First-principles data

At the r2SCAN+rVV10 level, free-standing graphene with a divacancy whose 4 rim atoms are replaced by N (supercell containing 70 atoms, periodic in-plane) shows a work function of 4.51 eV.
According to LDA, La-doped zinc-blende Al0.83Sc0.17N (2.08% of cations replaced) (cell and ions relaxed to zero stress, single Al39Sc8LaN48 SQS cell) (remark: not checked against measurements) has a lattice parameter a of 4.442 angstrom.
At the r2SCAN+rVV10 level, (Al, Ge)-codoped Hf0.5Zr0.5O2 in the antipolar Pbca structure (6.25% and 3.12% cation substitution, respectively, with compensating vacancies at 1.56% of O sites) (cell and ions relaxed to zero stress, single Zr15Hf14Al2GeO63 SQS cell) shows an effective CN of Al of 5.7, an average bond distance of Al to its bonded neighbors of 1.965 angstrom, an effective CN of Hf of 6.6, an average bond distance of Hf to its bonded neighbors of 2.122 angstrom, an effective CN of Zr of 6.7 and an average bond distance of Zr to its bonded neighbors of 2.142 angstrom.
According to r2SCAN+rVV10, the reaction Si-O + HF → Si-F + H-O of one molecule with one Si-O bond in porous organosilicate glass (SiCOH) with two methyl groups to three Si (modelled as Si27C18O45H54) (at the bond with the lowest transition state found) (remark: barely checked against measurements; the glass is a bond-switching model; probably about 0.2 eV too low, to judge by coupled cluster on molecules) has a reaction barrier measured from the molecule's most stable state beside the bond of 1.10 eV.
According to ωB97X-D3(BJ), the metathesis reaction AlF3 + Al(CH3)2Cl → AlClF2 + Al(CH3)2F in the gas phase has a first reactant's reacting Al–F bond length of 1.64 angstrom, a Mayer bond order of the reacting Al-F bond in the first reactant of 1.15, a q(Al) (Hirshfeld, reactant 1) of 0.86 e, a R_Al–Cl (reacting bond in reactant 2) of 2.11 angstrom, an Al–Cl Mayer bond order in the second reactant (reacting bond) of 1.14 and a q(Al) (Hirshfeld, second reactant) of 0.58 e.
According to r2SCAN+rVV10, the (10-10) 180° domain wall in wurtzite Ga0.833B0.167N (IDB*-type inversion domain wall (zigzag), one random occupation of a 216-site cell) has a unit-cell edge a of a single domain of 3.080 angstrom and a c-axis lattice parameter (single domain) of 5.010 angstrom.
At the r2SCAN+rVV10 level, a surface Zn atom (bonded to 4 O; 1.9 Å below the adsorbate-free surface's top heavy atom) beside reacted SiCl4 (split into Cl3Si (on O) and Cl (on Ga)) on amorphous InGaZnO4 bearing 6.9 OH groups per square nanometer (coverage 0.86 × 10¹⁴ cm⁻²) (remark: one small patch, and a learned potential made the glass; the surface is metastable, as it has a lower form; other products may be lower) shows a shortest Zn–O bond length of 1.90 angstrom and a longest Zn–O bond length of 2.23 angstrom.
According to HSE06 + Boltzmann transport with a constant mean free path, GeLaPt (space group I41md, No. 109) (crystal structure from r2SCAN) (remark: not checked against measurements) has a three-axis average of the transverse orbital MR at a field-mean free path product of 100 T nm of 1.3 %, a three-axis average of the transverse orbital MR at a field-mean free path product of 1000 T nm of 39 %, a longitudinal orbital MR ratio [ρ(B) − ρ(0)]/ρ(0) at Bℓ = 100 T nm, three-axis mean of 0.31 % and a longitudinal orbital MR ratio [ρ(B) − ρ(0)]/ρ(0) at Bℓ = 1000 T nm, three-axis mean of 8.4 %.
According to rev-vdW-DF2, the reaction Ru(dmpd)2(g) + 39/2 O2(g) → Ru(s) + 14 CO2(g) + 11 H2O(g) (dmpd: 2,4-dimethylpentadienyl) (remark: this method missed its lab check, putting depositions too far uphill) has a reaction energy from total electronic energies of -80.86 eV, a Gibbs free energy of reaction at 200 °C and 1 bar partial pressure of each gas of -83.22 eV, a Gibbs free energy of reaction at 300 °C and 1 bar partial pressure of each gas of -83.81 eV and a Gibbs free energy of reaction at 400 °C and 1 bar partial pressure of each gas of -84.40 eV.
According to rev-vdW-DF2, phenol adsorbed on bare RuAl(110) (coverage 1.00 per nm², intact) (remark: the same calculation in r2SCAN+rVV10 missed its lab check) has an E_ads (negative for stable adsorption) of -1.65 eV.
According to r2SCAN+rVV10, rock-salt MgO with 5 Be for Mg in 16 formula units (lowest arrangement found, stress-free, space group P1) (remark: not checked against measurements; the rock-salt cell is probably only metastable) has a fraction of O character at the top of the valence band of 0.97, a fraction of O character at the bottom of the conduction band of 0.51, a fraction of Mg character at the bottom of the conduction band of 0.32 and a fraction of Be character at the bottom of the conduction band of 0.17.
According to binary-encounter-Bethe (BEB) theory on Hartree-Fock orbitals with an ωB97M-V threshold, gaseous SiH2(SMe) (name: dihydrido(methanethiolato)silicon) (remark: not checked against measurements) has an electron collisional ionisation rate coefficient in a Maxwellian plasma with kT_e = 2 eV of 6e-16 m³/s, an electron collisional ionisation rate coefficient in a Maxwellian plasma with kT_e = 3 eV of 3.7e-15 m³/s, an electron collisional ionisation rate coefficient in a Maxwellian plasma with kT_e = 5 eV of 2e-14 m³/s and an electron collisional ionisation rate coefficient in a Maxwellian plasma with kT_e = 10 eV of 8.8e-14 m³/s.
According to transition-state theory on HSE06-D3(BJ)//r2SCAN+rVV10 (no better than guessing on published processes), the initial uptake of bis(cyclopentadienyl)ruthenium with no inhibitor on wurtzite CoO(0001) with 5.7 bridging OH per nm² (a model of cobalt's native oxide) versus amorphous SiO2 with 4.1 OH per nm² (precursor at 10 Pa) (remark: r2SCAN+rVV10 missed its lab check on sticking probabilities; first steps on ideal surfaces, not a film's selectivity; one patch of a glass that a learned potential made; the slab has a lower form; this approach missed its lab check on selectivity; uptake on oxidised Co is rough) has a lg of the uptake rate on surface-oxidised Co relative to that on SiO2, at 150 °C of 10.9, a lg of the uptake rate on surface-oxidised Co relative to that on SiO2, at 250 °C of 8.6 and a lg of the uptake rate on surface-oxidised Co relative to that on SiO2, at 350 °C of 7.2.
According to harmonic transition-state theory on RPBE//rev-vdW-DF2, NO_ads → N_ads + O_ads on the (111) surface of copper has a log10 of the forward rate constant in s⁻¹ at 200 °C of -6.8, a log10 of the forward rate constant in s⁻¹ at 300 °C of -3.5, a log10 of the forward rate constant in s⁻¹ at 400 °C of -1.1 and a log10 of the reverse rate constant in s⁻¹ at 300 °C, per site at unit coverages of -0.8.
At the ωB97M-V/SMD//B3LYP-D4 with 12 explicit outer waters level, the substitution step from [Si(OH)4] + C2H5NO2 to [Si(C2H4NO2)(OH)3] + H2O in water (ligand, in any protonation state: acetohydroxamate) (remark: not checked against measurements, and ωB97M-V/SMD's mean absolute error on binding constants is 1.8 log units) shows a log K at 25 °C of -1.7 and a ΔG° of reaction at 25 °C of 9.6 kJ/mol.
According to r2SCAN ΔSCF on r2SCAN+rVV10 geometries, a C atom (in C5H15N2Si; bonded to 3 H and Si, and to W of the surface) of reacted SiMe2(NMe2)2 (split into C5H15N2Si (on W) and CH3 (on W)) on bare W(110) (coverage 0.88 per nm²) (remark: not checked against measurements; other products may be lower) has a work-function-corrected C 1s BE shift (adsorbate-free surface Φ added) relative to C bonded to 3 H and Si in gas-phase Me2Si(NMe2)2 of -0.70 eV, an initial-state part of the C 1s shift (relative to C bonded to 3 H and Si in gaseous SiMe2(NMe2)2, after adding the adsorbate-free surface's work function) of 2.00 eV and a final-state (screening) part of the C 1s shift (relative to C bonded to 3 H and Si in gaseous SiMe2(NMe2)2, after adding the adsorbate-free surface's work function) of -2.70 eV.